First-principles data

Crystal  Case  Method  Remark  Result
H-saturated Si(100)-2×1 (two H per dimer, one on each Si)  reaction Si-H* + B(OiPr)3 → Si-B(OiPr)2* + iPrOH (ligand exchange on a hydrogen-ended surface), 1.18 nm² cell  HSE06-D3(BJ)//r2SCAN+rVV10 with a ωB97M-V cluster correction  not checked against measurements  adsorption energy before reaction (negative if bound) -0.68 eV; reaction energy (from the separated reactants to the separated products) 1.04 eV; reaction energy (from the separated reactants to the adsorbed products, before desorption) 0.78 eV; desorption energy of the gaseous product 0.26 eV
Ge(100)-(2×1), with one H on each dimer atom  etch step (*Ge)2(*GeH)Ge(CH3) + HCl(g) → (*Ge)2GeCl(CH3) + *GeH2 (HCl breaking the Ge-Ge dimer bond), 1.28 nm² cell  HSE06-D3(BJ)//r2SCAN+rVV10  not checked against measurements  adsorption energy before reaction (negative if bound) -0.20 eV; reaction energy (from the separated reactants to the product) -0.44 eV
HfO₂(1̄11) (monoclinic, fluorinated surface, 18.3 F/nm²)  ligand transfer F* + SnCl2 → Cl* + SnFCl, which hands Cl to a top Hf atom (originally bonded to 5 F and 3 O), 1.31 nm² cell  HSE06-D3(BJ)//r2SCAN+rVV10  not checked against measurements; the starting site has a lower form; the surface is metastable, as it has a lower form  adsorption energy before reaction (negative if bound) -1.29 eV; reaction energy (from the separated reactants to the separated products, in the surface's lowest form found) 0.62 eV
clean InAs(001)-β2(2×4)  reaction H2O(g) → OH* + H* (dissociative adsorption) at the two atoms of one dimer (bare As and bare As), the dimer is a top one, 2.96 nm² cell  HSE06-D3(BJ)//r2SCAN+rVV10  not checked against measurements; the adsorbed state is at another site  adsorption energy before reaction (negative if bound) -0.77 eV
hydroxyl-covered α-Al₂O₃(0001) surface bearing 15.3 bridging OH groups nm⁻²  reaction O-WCl4* + H2O → O-WCl3(OH)* + HCl (co-reactant's ligand exchange; following O-H* + WCl5 → O-WCl4* + HCl; the grafted W is bonded to one O of the surface), 1.37 nm² cell  r2SCAN+rVV10  not checked against measurements  adsorption energy before reaction (negative if bound) -0.72 eV; reaction energy (from the separated reactants to the separated products) 0.21 eV; reaction energy (from the separated reactants to the separated products, at the best site found) 0.03 eV; reaction energy (from the separated reactants to the adsorbed products, before desorption) -0.34 eV; desorption energy of the gaseous product 0.55 eV
β-phase Si₃N₄ (101̄0) surface functionalized with NH₂ at 4.5 groups/nm² and NH at 4.5 groups/nm²  etch step (*N)2SiF2 + HF(g) → (*N)SiF3 + *NH (HF breaking the Si-N back bond; once the site has reacted with 1 HF), 1.32 nm² cell  rev-vdW-DF2//r2SCAN+rVV10  not checked against measurements  adsorption energy before reaction (negative if bound) -0.89 eV; reaction energy (from the separated reactants to the product) -0.92 eV
α-cristobalite SiO₂(101) at a surface fluorine density of 4.9 nm⁻²  ligand transfer F* + SnCl2 → Cl* + SnFCl, which hands Cl to a top Si atom (originally bonded to 3 O and 1 F), 1.63 nm² cell  r2SCAN+rVV10  not checked against measurements  adsorption energy before reaction (negative if bound) -0.55 eV; reaction energy (from the separated reactants to the separated products) 0.78 eV; reaction energy (from the separated reactants to the adsorbed products, before desorption) 0.22 eV; desorption energy of the gaseous product 0.56 eV
(0001̄) face of 4H-SiC with one hydrogen atom bonded to every surface carbon atom  etch step (*Si)CH3 + H(g) → *Si• + CH4(g) (H• breaking the last C-Si back bond, from the C side; once the site has reacted with 2 H2), 0.98 nm² cell  rev-vdW-DF2//r2SCAN+rVV10  not checked against measurements; on the hexagonally stacked one of this polytype's two terraces  adsorption energy before reaction (negative if bound) -0.10 eV